DFT results

MnAu₂Zn, (110)-oriented film, ~9 Å thick, outermost Au replaced by Ag / r²SCAN / average DOS within approximately ±0.2 eV of the Fermi level 0.361 states/eV per atom / max. atomic spin moment m_s 4.467 Bohr magnetons
LaPdHg in P-62m / PET-OMAD-S (machine-learned potential) / ΔH_f -0.80 eV atom⁻¹
ScOBr, Ti-for-Sc substitution in a sheet, 1 in every 8 substituted / GGA-PBEsol / substitutional energy 2.28 eV
Hf₆FeNi in No. 139 / PET-OMat-S (machine-learned potential) / volume 18.9 Å³/atom